beta-GaSe [P63/mmc], B substituting for Se, 1 in 16
functional: HSE06+D3(BJ)
remark: doubtful
net spin moment of the cell: 1 μB

wurtz-stannite CdAg2GeS4, Bi_{Cd}, 1/4 substitution
functional: LDA
net spin moment of the cell: 0.960 μB
largest spin moment on one atom: 0.470 μB

AlGa3InN5 [R3m, No. 160], neutral V_{Ga} (site 1 of 3), simulation box of 40 atoms
functional: PBEsol
net spin moment of the cell: 1 μB
largest spin moment on one atom: 0.502 μB

GaAl3As4 [P3m1], Sn substituting for Ga (site 2 of 2), 25% Sn
functional: PBEsol
remark: doubtful
net spin moment of the cell: 0.224 μB
largest spin moment on one atom: 0.029 μB

α-PbO2-type MgF2, Ag_{Mg}, 1/8 substitution
functional: WC
net spin moment of the cell: 1 μB
largest spin moment on one atom: 0.581 μB

Cs2Fe2TeI7 [P1], middle pair
functional: PBEsol
remark: not the ground state
net spin moment of the cell: 17.99 μB
largest spin moment on one atom: 3.541 μB
interaction energy of the pair (negative for attraction): -0.615 eV

HfLi2F6 [P-31m, No. 162], neutral H_{i}, simulation box of 27 atoms
functional: WC
net spin moment of the cell: 1.002 μB

scheelite-type WCaO4, Mn_{Ca}, Mn doping level: 25%
functional: r2SCAN
net spin moment of the cell: 5 μB
largest spin moment on one atom: 4.565 μB

CdMgSSe [P3m1, No. 156], Sb_{S} (site 3 of 3), 1/9 substitution
functional: LDA
net spin moment of the cell: 1 μB
largest spin moment on one atom: 0.222 μB

In4HgP4S [R3m, No. 160], As_{S}, 1/4 substitution
functional: PBEsol
remark: doubtful
net spin moment of the cell: 0.481 μB
largest spin moment on one atom: 0.102 μB

Ga3In5Se5S3 [P3m1, No. 156], Hg_{Ga} (site 2 of 3), Hg doping level: 11.1%
functional: DD-r2SCANH
remark: doubtful
net spin moment of the cell: 1 μB

Ag3RbTe2 [P-3m1, No. 164], neutral Te_{Ag}, simulation box of 36 atoms
functional: r2SCAN
net spin moment of the cell: 1 μB
largest spin moment on one atom: 0.234 μB